First-principles data

Calculations on O vacancy decorated with 2 F atoms near the amorphous Al2O3/amorphous In3GaZn2O8 interface (2.6 Å into the amorphous In3GaZn2O8 from interface 1) with r2SCAN (remark: one site in one model; the defect moves or rebonds away from this site; a lower structure may be missing; not checked against measurements) yield a binding energy (positive if bound) relative to 2 free F atoms (Fermi level at the VBM of amorphous In3GaZn2O8) of 7.25 eV, a binding energy (positive if bound) relative to 2 free F atoms (Fermi level at mid-gap of amorphous In3GaZn2O8) of 8.43 eV and a binding energy (positive if bound) relative to 2 free F atoms (Fermi level at the CBM of amorphous In3GaZn2O8) of 9.61 eV.
With HSE06 (relaxed in HSE06), we obtain for interstitial O in amorphous In-Ga oxide (In:Ga = 1:2) (at a site where it rests at charge 0 as a peroxide ion, with O bonded to Ga at 1.95 Å, In at 2.18 Å, and O bonded to In at 2.14 Å, In at 2.15 Å, Fermi level at the conduction band minimum, against ½O2) (remark: a learned potential made the glass; not checked against measurements, and a related check on crystals missed; one site in one model) a formation energy (charge 0) of 0.62 eV.
Calculations on gaseous SiH3(NsBu2) (name: (di-sec-butylamino)silane (DSBAS)) with binary-encounter-Bethe (BEB) theory on Hartree-Fock orbitals with an ωB97M-V threshold (remark: not checked against measurements) yield a total electron-impact ionization cross section at 8 eV of 0.00298 Å², a total electron-impact ionization cross section at 10 eV of 0.376 Å², a total electron-impact ionization cross section at 12 eV of 0.741 Å², a total electron-impact ionization cross section at 15 eV of 2.78 Å², a total electron-impact ionization cross section at 20 eV of 8.69 Å² and a total electron-impact ionization cross section at 30 eV of 17.7 Å².
With r²SCAN (VASP), we obtain for scandium on a silicon site at a coherent twin boundary (CTB) on (111) in Si (Fd-3m, no. 227) (charge -1, relative to its site in the bulk) (remark: not checked against measurements; a lower structure may be missing) a site energy (1.2 Å from the fault's middle, in hexagonal stacking) of -0.037 eV, a site energy (2.0 Å from the fault's middle, in cubic stacking) of -0.137 eV, a site energy (4.3 Å from the fault's middle, in cubic stacking) of 0.013 eV, a site energy (5.1 Å from the fault's middle, in cubic stacking) of 0.018 eV and a site energy (7.5 Å from the fault's middle, in cubic stacking) of 0.001 eV.